Calculated properties

- zinc-blende ZnS, zinc–sulfur divacancy, charge 0, atom: S with 3 Zn at 2.25 to 2.27 Å, 2.2 Å from the defect: HSE06 ΔSCF on r²SCAN geometries (remark: such values missed their lab check, which had only other elements) S 2p core-level binding energy shift from the defect-free crystal -0.95 eV
- amorphous HfO2 on monolayer MoS2, S atom (bonded to 3 Mo at 2.35 to 2.37 Å; 3.1 Å from the defect's centre; 1.5 Å into the monolayer MoS2 from the other interface) at an S vacancy (charge -2; spin moment 2 μB; 1.5 Å into the monolayer MoS2 from the interface) in a stack: HSE06 ΔSCF on HSE06+D3(BJ) geometries (remark: atoms' shifts narrowly missed their lab check; one small model of the interface; the mean of any spin-split line) ΔEB(S 2p) relative to the same atom in the defect-free system -0.92 eV
- monoclinic Ga₂O₃, pair made of S replacing O and C replacing O, charge 0, on the O site with 3 Ga at 1.84 to 1.94 Å, atom: S with 1 C at 1.78 Å and 3 Ga at 2.23 to 2.29 Å, part of the defect: r²SCAN ΔSCF (remark: such values missed their lab check, which had only other elements) ΔEB(S 2p) relative to S_O (q = 0) 1.87 eV, initial-state term of ΔEB(S 2p) (reference: S on the O site, defect charge 0) 1.87 eV, final-state screening term in ΔEB(S 2p) relative to S_O(q = 0) 0.00 eV
- aluminum nitride (AlN), pair made of S replacing N and Ga replacing Al, charge -1, atom: S with 3 Al at 2.21 to 2.24 Å and 1 Ga at 2.44 Å, part of the defect: PBEsol ΔSCF on r²SCAN geometries (remark: such values missed their lab check, which had only other elements) ΔEB(S 2p) relative to S_N (q = +1) -1.18 eV